Calculated properties

We ran r²SCAN on ε1-copper germanide (300 K) and found that its cubic forces at classical thermal displacements percent of harmonic is 24, its four phonon percent of heat carrying phonons scattering is 14 and its tunnelling percent of conductivity is 12.
We ran r2SCAN+U on Ni2Te3O8 [C2/c] and found that its rms displacement along one axis at 0 K (Ni) is 0.041 Å, its rms displacement along one axis at 0 K (Te) is 0.034 Å and its rms displacement along one axis at 0 K (O) is 0.058 Å.
When hole transport in AgSn₂As₃ [#9] is calculated with r2SCAN + spin-orbit coupling (remark: The undoped crystal's own electrons and holes change the coefficient by 10 μV/K or more up to 10¹⁹ per cm³ at 300 K, up to 10²⁰ at 600 K and up to 10²⁰ at 900 K, and the second set's often at heavier doping and lower temperature too. Those values, of which some even have their sign reversed, hang on the overlap, and on giving electrons and holes the same relaxation time. r2SCAN can close a real gap. HSE06 gives these bands a gap of 0.04 eV), the Seebeck coefficient at 600 K (doping 1e+18 per cm³) is -24 μV/K, the Seebeck coefficient at 600 K (doping 1e+19 per cm³) is -3 μV/K, the Seebeck coefficient at 600 K (doping 1e+20 per cm³) is 97 μV/K and the Seebeck coefficient at 600 K (doping 1e+21 per cm³) is 51 μV/K.
We ran r²SCAN on CaCu₂O₄ [#88] and found that its rms displacement along one axis at 0 K (Ca) is 0.046 Å, its rms displacement along one axis at 0 K (Cu) is 0.036 Å and its rms displacement along one axis at 0 K (O) is 0.054 Å.
We ran r²SCAN on Ti₃Rh₂In₃ [#189] and found that its resistivity rise at 300 K is 0.37 % per K, its resistivity at 77 K is 7.7 μΩ cm, its current weighted mean free path at 300 K is 5.6 nm, its Drude lifetime at 300 K is 14 fs, its electronic thermal conductivity by Wiedemann Franz at 300 K is 13 W/(m K) and its plasma energy is 2.5 eV.
When Ba2ZnGeO [P21/m] (at 300 K) is calculated with r2SCAN+rVV10, the frequency below which heat is carried in 100 nm grains (50%) is 44 cm-1 and the frequency below which heat is carried in 100 nm grains (90%) is 105 cm-1.
We ran HSE06 + spin-orbit coupling on electrons in Bi3(TeO6)(BO3) [P63] and found that its Seebeck coefficient at 600 K (doping 1e+18 per cm³) is -593 μV/K, its Seebeck coefficient at 600 K (doping 1e+19 per cm³) is -395 μV/K, its Seebeck coefficient at 600 K (doping 1e+20 per cm³) is -204 μV/K and its Seebeck coefficient at 600 K (doping 1e+21 per cm³) is -49 μV/K.
When electrons in Y2ScAlO6 [P21/c] is calculated with HSE06 + spin-orbit coupling, the Seebeck coefficient at 600 K (doping 1e+18 per cm³) is -628 μV/K, the Seebeck coefficient at 600 K (doping 1e+19 per cm³) is -430 μV/K, the Seebeck coefficient at 600 K (doping 1e+20 per cm³) is -238 μV/K and the Seebeck coefficient at 600 K (doping 1e+21 per cm³) is -86 μV/K.
We ran r²SCAN on PTO [#11] and found that its electronic permittivity is 5.02, its ionic permittivity is 20.7, its refractive index is 2.24, its birefringence is 0.126, its reflectance below the gap is 0.146 and its electronic polarisability is 10.4 Å³ per formula unit. Experiment gives PbTiO3 (P4mm) an electronic permittivity of 6.25. Experiment gives PbTiO3 (tetragonal, P4mm) a refractive index of 2.75 (at 589 nm).
We ran r2SCAN and r2SCAN+rVV10 on C₂H₄AgN₅O₅ [#9] (remark: signs depend on the cell's orientation) and found that its Pockels coefficient (r23) is 0.56 pm/V, its Pockels coefficient (r62) is 0.38 pm/V, its Pockels coefficient (r21) is -0.35 pm/V and its Pockels coefficient (r13) is -0.14 pm/V.
We ran HSE06 + spin-orbit coupling on electrons in the conduction band of CaAg₂F₈ [#97] and found that its Seebeck coefficient at 600 K (doping 1e+18 per cm³) is -789 μV/K, its Seebeck coefficient at 600 K (doping 1e+19 per cm³) is -591 μV/K, its Seebeck coefficient at 600 K (doping 1e+20 per cm³) is -393 μV/K and its Seebeck coefficient at 600 K (doping 1e+21 per cm³) is -200 μV/K.
When HfZr₃N [#221] is calculated with r²SCAN, the phonon-limited resistivity at 300 K is 30.0 μΩ cm.